Simulation summary

Sc3Ge4 (Cmcm) by PBEsol -> formation energy -0.78 eV/atom
Ta3YO9 (P21/m) by HSE06 -> formation energy -3.15 eV/atom
In4SbP3 (Amm2) by r2SCAN+rVV10 -> formation energy -0.27 eV/atom
Th3C2O (Immm) by r2SCAN+rVV10 -> formation energy -1.37 eV/atom
L10-ordered GaMn by r²SCAN -> formation energy -0.24 eV/atom
Ga3ZnY4 (Im-3m) by r²SCAN -> formation energy -0.60 eV/atom
Y4ZrRh5 (P4/mmm) by r²SCAN -> formation energy -0.87 eV/atom
Cu2BaSe2 (I4/mmm) by r²SCAN -> formation energy -1.02 eV/atom
TaK3O4 (Fmm2) by HSE06 -> formation energy -2.26 eV/atom
V2TiO7 (Pa-3) by r²SCAN -> formation energy -2.75 eV/atom
Sc3Rh2Ge3 (Cmcm) by r²SCAN -> formation energy -0.98 eV/atom
6H-perovskite MgBa3Sb2O9 by r2SCANh -> formation energy -2.54 eV/atom
IOF3 (P212121) by r2SCAN+D4 -> formation energy -1.31 eV/atom
TlCl2 (I41/a) by HSEsol -> formation energy -0.89 eV/atom
AlTcSc (Imma) by r²SCAN -> formation energy -0.53 eV/atom
Nd3Mg2Sb3 (P63/mcm) by r2SCAN+rVV10 -> formation energy -0.82 eV/atom
Cu2HgSiTe3Se (Cm) by r²SCAN -> formation energy -0.19 eV/atom
BiPtBa (P-6m2) by r2SCAN+rVV10 -> formation energy -0.86 eV/atom
Cu2Ba3Li5 (P4/mbm) by r²SCAN -> formation energy 0.04 eV/atom
Al2CO (R-3m) by r²SCAN -> formation energy -1.42 eV/atom
Ag2HgSnSe4 (Pmn21) by HSE06+D3 -> formation energy -0.28 eV/atom
bismoclite (BiOCl) by rev-vdW-DF2 -> formation energy -1.43 eV/atom [expt.: formation enthalpy = -366.9 kJ/mol, or -1.268 eV/atom (298.15 K)]
NbTi4C3N2 (R-3m) by r²SCAN -> formation energy -1.33 eV/atom
TaNi5Zn2 (I4/mmm) by r²SCAN -> formation energy -0.30 eV/atom
ReLi5O5 (C2/m) by r²SCAN -> formation energy -2.02 eV/atom
chalcopyrite ZnGeAs2 (I-42d) by r²SCAN -> formation energy -0.23 eV/atom [expt.: formation enthalpy = -73.2 kJ/mol]
Zn4Sr3 (Immm) by r²SCAN -> formation energy -0.22 eV/atom
Ag3Mg4 (I4/mmm) by r²SCAN -> formation energy -0.19 eV/atom
Hf4CN (P-3m1) by r²SCAN -> formation energy -1.03 eV/atom
BiTe2 (C2/m) by r2SCAN+rVV10 -> formation energy -0.17 eV/atom
BiNdO2Cl2 (P4mm) by r2SCANh -> formation energy -2.42 eV/atom
PdTeI (P42/mmc) by r2SCAN+rVV10 -> formation energy -0.35 eV/atom